First-principles data

Formula	Space group	Method	Remark	Result
CsTlCdTe3	No. 9	HSE06	-	calculated direct band gap 1.34 eV
Ge2B2O7	No. 12	r2SCAN	-	calculated direct band gap 3.67 eV
Zn3AsI3	No. 25	HSE06	-	calculated direct band gap 2.55 eV
Sr3ScAs3	No. 64	HSE06	-	calculated direct band gap 1.95 eV
In4GaAl3Te8I4Br4	P3m1	HSE06	-	calculated direct band gap 1.69 eV; calculated Eg^SOC 1.34 eV
NdIrTe	No. 216	HSE06	4f levels left out	calculated direct band gap 0.31 eV
LiCu2VS4	No. 111	HSE06	-	calculated direct band gap 2.11 eV
BaNb2O4	Pmmn	HSE06	-	calculated direct band gap 1.49 eV; calculated Eg^SOC 1.49 eV
Bi2AsS2	No. 12	HSE06	-	calculated direct band gap 0.63 eV
RbPbAu3Si2Te6	No. 149	r²SCAN+rVV10	-	calculated direct band gap 1.32 eV
La4YbSi3O13	No. 173	HSE06	-	calculated direct band gap 2.36 eV
Bi2Si2O7	Fd-3m	HSE06	-	calculated direct band gap 4.57 eV; calculated Eg^SOC 3.36 eV; volumetric mass density 8.16 g/cm³; energy relative to the most stable decomposition products 355 meV per atom